DFT-PBEsol run on Ru2Ta2C3 (C2/m, no. 12) finished: B_0 = 258 GPa
PET-OMat-S (machine-learned potential) run on TaRhAuZn (I-4m2, no. 119) finished: B_0 = 173 GPa
rev-vdW-DF2 run on Cd3Se2Te (P-3m1, no. 164) finished: B_0 = 59 GPa
SevenNet-0 (machine-learned potential) run on Nb3Cu (Cmmm, no. 65) finished: B_0 = 140 GPa
DFT (r2SCAN) run on TiRu3 (I4/mmm, no. 139) finished: B_0 = 266 GPa
EAM (force field) run on CuAl8 (I4/mmm, no. 139) finished: B_0 = 89 GPa
DFT (r2SCAN) run on Cu4MnTe4 (I-42m) finished: B_0 = 56 GPa
PET-OMat-S (machine-learned potential) run on ordered W0.6Mo0.4N (Cm, no. 8) finished: B_0 = 357 GPa
DFT (r2SCAN) run on BaSnS3 (Cmcm, no. 63) (remark: doubtful: the cell is unstable against strain in DFT) finished: B_0 = 59 GPa
SevenNet-l3i5 (machine-learned potential) run on CaSnC2O6 (R-3, no. 148) finished: B_0 = 62 GPa
EAM (force field) run on PtAg (Pmmn, no. 59) finished: B_0 = 156 GPa
PET-OMat-S (machine-learned potential) run on Pt3AgCu4 (P2/m) finished: B_0 = 168 GPa
DFT-PBEsol run on BaIn2SnO6 (R-3, no. 148) finished: B_0 = 90 GPa
PET-OMat-S (machine-learned potential) run on PtAl4Ga (P4/mmm) finished: B_0 = 88 GPa
DFT-PBEsol run on ordered Hg0.75Zn0.25S0.25Te0.75 (R3m, no. 160) finished: B_0 = 46 GPa
SevenNet-l3i5 (machine-learned potential) run on Y3AuZn2Al3 (P-62m, no. 189) finished: B_0 = 72 GPa
PET-OMat-S (machine-learned potential) run on Ta2Nb2GeP7 (P1, no. 1) finished: B_0 = 133 GPa
SevenNet-0 (machine-learned potential) run on SrSiOSe2 (P2_12_12_1, no. 19) finished: B_0 = 26 GPa
PET-OMat-S (machine-learned potential) run on LaZn2In (Pmma, no. 51) finished: B_0 = 56 GPa
DFT (r2SCAN) run on Zr4AgIn3 (P4/mmm, no. 123) finished: B_0 = 103 GPa
SevenNet-l3i5 (machine-learned potential) run on NiPb4 (P3_121, no. 152) finished: B_0 = 36 GPa
PET-MAD-S 1.6 (machine-learned potential) run on HfZr4In (Cmmm) finished: B_0 = 87 GPa
MACE-MPA-0 (machine-learned potential) run on TiCu2Al5 (I4/mmm, no. 139) finished: B_0 = 120 GPa
DFT (r2SCAN) run on Zr3Rh2Pt (P4/mmm, no. 123) finished: B_0 = 174 GPa